crystal	case	method	remark	core-level F 1s binding energy (from the vacuum level of the adsorbate-free surface, calibrated to one measured line) [eV]
amorphous Al2O3 with 7.2 F per nm²	F atom (bonded to Al of the surface) of intact adsorbed NF3, coverage 0.90 per nm²	PBEsol ΔSCF on r2SCAN+rVV10 geometries	its lab check passed, but had no case like this; one small patch, and a learned potential made the glass; the surface is metastable, as it has a lower form; partly dissociated, with a bond stretched by over 18%; at best metastable, as a reacted form is lower; less sure, as electrons probably drifted into a level that the hole pulls down	692.63